Crystal & Space group & System & Method & Remark & Ir magnetic moment at the saddle point [μ_B] & V$_{rel}$ (saddle point) [Å3] & Closest Ir-Ti contact in the saddle-point configuration [Å] & Closest Ir-Si contact in the saddle-point configuration [Å] \\
\hline
Ti$_{5}$Si$_{3}$ & P6$_{3}$/mcm, #193 & interstitial Ir (Ir$_{i}$) diffusion & r²SCAN & a structure wasn't relaxed in its final electronic state & 0 & 17.7 & 2.35 & 2.73 \\